Relaxed structures from a DFT study of the recoil ejection of Cl from the surface of initially bare Mo(110), then modified (added Cl: 10.7 per nm²)

They can include metastable forms, forms that only their symmetry keeps from distorting, and reference structures, such as a clean host or a free molecule. Many lattices were held, and may come from another functional. Learned potentials proposed many of the starting structures, and made any amorphous part.

A slab (9 Cl and 60 Mo atoms), relaxed in r2SCAN with the first 24 atoms held:
69
Lattice="10.4275 0 0 -3.7918 8.0437 0 0 0 25.2" pbc="T T F"
Mo 1.422 0.67 2
Mo 6.636 0.67 2
Mo -0.948 2.011 2
Mo 4.266 2.011 2
Mo 1.896 3.352 2
Mo 7.11 3.352 2
Mo -0.474 4.692 2
Mo 4.74 4.692 2
Mo -2.844 6.033 2
Mo 2.37 6.033 2
Mo 0 7.373 2
Mo 5.214 7.373 2
Mo 0 0 4.223
Mo 5.214 0 4.223
Mo 2.844 1.341 4.223
Mo 8.058 1.341 4.223
Mo 0.474 2.681 4.223
Mo 5.688 2.681 4.223
Mo -1.896 4.022 4.223
Mo 3.318 4.022 4.223
Mo 0.948 5.363 4.223
Mo 6.162 5.363 4.223
Mo -1.422 6.703 4.223
Mo 3.792 6.703 4.223
Mo 6.633 0.671 6.444
Mo 9.479 2.008 6.42
Mo 1.893 3.352 6.444
Mo 4.739 4.689 6.42
Mo 7.581 6.034 6.444
Mo -0.001 7.37 6.42
Mo 1.422 0.672 6.461
Mo 4.268 2.011 6.463
Mo 7.11 3.353 6.461
Mo -0.472 4.692 6.463
Mo 2.37 6.035 6.461
Mo 5.216 7.373 6.463
Mo 2.843 1.338 8.644
Mo 8.531 4.019 8.644
Mo 3.791 6.7 8.644
Mo 5.217 0.009 8.695
Mo 10.425 0.002 8.66
Mo 8.051 1.338 8.694
Mo 0.477 2.69 8.695
Mo 5.685 2.684 8.66
Mo 3.312 4.019 8.694
Mo 0.945 5.365 8.66
Mo 6.165 5.372 8.695
Mo -1.428 6.701 8.694
Mo 1.442 0.687 10.85
Mo 6.632 0.661 10.805
Mo 1.893 3.342 10.805
Mo 7.58 6.023 10.805
Mo 4.253 2.011 10.869
Mo 9.467 2.025 10.873
Mo 7.13 3.368 10.85
Mo -0.487 4.692 10.87
Mo 4.727 4.706 10.873
Mo 2.391 6.049 10.85
Mo -0.013 7.387 10.873
Mo 5.201 7.374 10.87
Cl 2.537 1.988 12.719
Cl 5.985 2.055 12.677
Cl 1.246 4.735 12.677
Cl 8.224 4.671 12.72
Cl -3.494 7.418 12.677
Cl 3.485 7.352 12.72
Cl -0.949 2.014 13.253
Cl 4.738 4.695 13.253
Cl -0.001 7.375 13.253
